[r2SCAN+rVV10] adsorbate-free Ta(110), reaction F* + H* → HF (ligand's removal by adsorbed hydrogen; following HF → F* + H*), lateral cell area of 1.23 nm²: Bader charge of the reacting F atom at the transition state = -0.75 e, Bader charge of the reacting H atom at the transition state = 0.36 e